DFT results

| formula | space group | theory | remark | result |
|---|---|---|---|---|
| Hf2VTiN4 | I4/mmm | PET-OMat-S (machine-learned potential) | not the ground state | formation energy -1.58 eV per atom |
| LiAsO₃ | R-3c | PBEsol | - | shear modulus (Hill average) 25.04 GPa; Young's modulus (Hill average) 63.50 GPa; elastic constant C11 110.5 GPa; elastic constant C12 44.82 GPa; elastic constant C13 10.04 GPa |